{"compound": "Th diffusion along the coincidence interface of Ir(111) with two sheets of graphene", "system": "matched at 13:16 surface cells, rotated by 13.9°, graphene strained by -0.5% and -0.5%", "method": "RPBE+D4", "remark": "the same calculation in r2SCAN missed its lab check; an idealized interface; its electronic state is unsure; its dispersion energy is unsure", "energy of the substitutional Th above the most stable state of Th there [eV]": 0.00, "energy of the pair of substitutional Th and a vacancy on Ir sites above the most stable state of Th there [eV]": 1.87, "energy of the Th interstitial or interstitialcy above the most stable state of Th there [eV]": 1.51}